According to r2SCAN+rVV10, the reaction O-H* + InMe3 → O-InMe2* + CH4 (first ligand exchange) on Si(100)-(2×1):OH,H (1 OH + 1 H per dimer, all OH on one side of the row) (simulation cell of area 1.18 nm²) (remark: this method missed its lab check on barriers) has a ΔE‡ relative to the adsorbed reactants of 0.64 eV, an energy of the transition state with respect to the infinitely separated reactants of -0.29 eV, a reverse barrier from the adsorbed products of 1.68 eV and an effective activation barrier E_eff (maximum height of any state above any preceding state, desorption included) of 0.64 eV.
At the HSE06-D3(BJ)//r2SCAN+rVV10 level, the reaction C2H3O2* + H* → AcOH at a full inhibitor layer of acetic acid (bound by AcOH + OH* → C2H3O2* + H2O; 3.4 per nm²) on a-SiO2 with a surface OH coverage of 4.1 per nm² (supercell area of 1.45 nm²) (remark: r2SCAN+rVV10 missed its lab check on layers' densities and losses; one patch of a glass that a learned potential made; the slab has a lower form) shows an energy barrier to reaction of 1.57 eV, a reaction energy with products adsorbed of 0.88 eV, a reaction energy after desorption of the gaseous product of 1.64 eV and a desorption energy of the gaseous by-product of 0.76 eV.